First-principles data

cubic Ni4NbMg [F-43m] was studied in r2SCAN meta-GGA, where its stiffness matrix element C11 equals 279 GPa, its stiffness matrix element C12 equals 141 GPa and its stiffness matrix element C44 equals 107 GPa. triclinic K2AsHF6 [P1] was studied in r2SCAN meta-GGA, where its atomic volume equals 17 Å3/atom. Within r2SCAN meta-GGA, Rb2Mg3NbF12 [R-3m] is found to have an atomic volume of 16 Å3/atom. trigonal Ga2Pt2YLa [P-3m1] was studied in r2SCAN meta-GGA, where its Pt 5d electron count per atom (filled states) equals 8.9, its Pt 5d-band center vs. E_F (occupied states) equals -3.44 eV, its Ga 4s electron count per atom (filled states) equals 1.2, its Ga 4s-band center vs. E_F (occupied states) equals -6.59 eV, its Ga 4p electron count per atom (filled states) equals 2.2 and its Ga 4p-band center vs. E_F (occupied states) equals -2.59 eV. monoclinic IrLa2Ge2 [C2/m] was studied in r2SCAN meta-GGA, where its Fermi-level density of states g(E_F) in the presence of SOC equals 0.62 per eV per atom. orthorhombic Sn2Mn8B3 [Pmmn] was studied in r2SCAN meta-GGA, where its modulus of rigidity (G) equals 77.7 GPa, its Young modulus equals 188 GPa, its transverse contraction ratio equals 0.21, its density equals 7.04 g cm⁻³, its hydrostatic bulk modulus equals 108 GPa and its universal elastic anisotropy index equals 0.20. Within r2SCAN meta-GGA, Eu2O2(SO4) [C2/c] is found to have a magnetisation μ_0M of 1.25 T and an electron spin polarisation at ε_F of 100 %. Within r2SCAN meta-GGA, skutterudite CoAs3 [Im-3] is found to have a stiffness matrix element C11 of 271 GPa, a stiffness matrix element C12 of 50.3 GPa and a stiffness matrix element C44 of 89.2 GPa.